First-principles data

a-InGaZnO4 (low density, 4.75 g/cc), Zn atom (bonded to 4 O at 1.90 to 2.21 Å), pristine, quenched model 2
functional: r2SCAN
remark: such values missed their lab check; a learned potential made the glass
⁶⁷Zn C_Q: 37.0 MHz
EFG asymmetry parameter η: 0.34

amorphous InZnO_x (In/Zn = 1/3), Zn atom (bonded to 3 O and 1 H; to 4 O without the defect; 1.81 Å from the defect) at an O vacancy holding two H (charge +2; as one H on metal and a hydroxyl; the missing O was bonded to 1 In and 3 Zn; nearest metals Zn at 2.0 Å, Zn at 2.3 Å, Zn at 2.4 Å, In at 2.4 Å and Zn at 3.2 Å)
functional: r2SCAN
remark: such values missed their lab check; a learned potential made the glass
⁶⁷Zn C_Q: 28.9 MHz
EFG asymmetry parameter η: 0.49